Calculated properties

Within PBE0, BaCa2Y6O12 (space group P-6) is found to have a formation energy of -3.46 eV/atom.
Within r2SCAN+U, Cr2TiO5 (space group Cmcm) is found to have a bulk modulus of 191 GPa.
IrAl3 (space group P63/mmc) was studied in PBEsol, where its net magnetic moment equals 0.00 μB/atom.
Within Boltzmann equation in r2SCAN, K2Ti4O9 (space group C2/m) is found to have a share of the lattice thermal conductivity that is tunnelling between modes at 300 K by the Boltzmann equation in r2SCAN of 24.67 %, a ratio of the best direction's lattice thermal conductivity to the worst's at 300 K by the Boltzmann equation in r2SCAN of 3.69, a lattice thermal conductivity in r2SCAN at 300 K in the worst direction of 1.13 W/(m K), a mean width of the phonons, as a share of their frequency, at 300 K by the Boltzmann equation in r2SCAN of 2.90 % and a mean lattice thermal conductivity at 300 K by the Boltzmann equation in r2SCAN of 2.50 W/(m K).
Ba2CuZn (space group P63/mmc) was studied in rev-vdW-DF2, where its density equals 4.64 g/cm³, its energy above competing phases equals -2 meV/atom and its states at Fermi level equals 0.88 per eV per atom.
A (101)-oriented surface of Mg4GeN4 (space group P-1) was studied in r2SCAN, where its surface energy equals 1.64 J/m2.
Mg2InSbO6 (space group R3) was studied in HSE06, where its computed band gap equals 4.47 eV.
Within r2SCAN, the (110) surface of Tb2Mg (space group I4/mmm) is found to have a surface energy of 0.97 J/m2.
Within r2SCAN, KBaGa (space group Cmcm) is found to have a formation energy of -0.27 eV/atom.
Bi2GeTe4 (space group R-3m) was studied in strained cells' levels (r2SCAN, without spin-orbit coupling), where its electrons' deformation potential equals 3.3 eV.
Within phonons alone in r2SCAN, at 300 K, InTi3N2 (space group P63/mmc) (spin-orbit: if heavy) is found to have a phonon-limited resistivity at 300 K in r2SCAN, with any correction for spin-orbit coupling of 77.07 μΩ cm and a mean free path of electrons at 300 K in r2SCAN, with any correction for spin-orbit coupling of 2.6 nm.
Sc2Si2O7 (space group P21/c) was studied in QSGW with the vertex, where its band gap by QSGW with the vertex equals 9.09 eV and its least direct gap by QSGW with the vertex equals 9.09 eV.
wurtz-stannite Li2CdGeO4 was studied in Boltzmann equation in the hybrid HSE06, where its share of the lattice thermal conductivity that is tunnelling between modes at 300 K by the Boltzmann equation in HSE06 equals 4.49 %, its ratio of the best direction's lattice thermal conductivity to the worst's at 300 K by the Boltzmann equation in HSE06 equals 2.29, its lattice thermal conductivity in its worst direction at 300 K by the Boltzmann equation in HSE06 equals 3.89 W/(m K), its mean width of the phonons, as a share of their frequency, at 300 K by the Boltzmann equation in HSE06 equals 1.93 % and its mean lattice thermal conductivity in HSE06 at 300 K equals 6.3 W/(m K).
A (101)-oriented surface of MgAg6Sn (space group P4/mmm) was studied in r2SCAN, where its surface energy equals 0.86 J/m2.
Lu2CoGe2 (space group C2/m) was studied in r2SCAN (remark: the magnetic order is undecided), where its largest atomic moment equals 0.39 μB, its magnetisation equals 0.00 T, its size of the spin polarisation at Fermi level equals 0.00 % and its lead of parallel spins over the best other order equals -1 meV per magnetic atom.
Within HSE06, CaSiO3 (space group R-3m) is found to have a computed band gap of 7.02 eV.